Within r²SCAN+rVV10, ZnSnO<sub>2</sub> (P4mm) (remark: doubtful) is found to have a directionally averaged hole effective mass (harmonic mean) of 1.092 m_0.
Li8PbO6 (R-3) (-0.8% uniaxial strain along [0001]) was studied in r2SCAN (remark: doubtful), where its directionally averaged hole effective mass (harmonic mean) equals 1.599 m_0.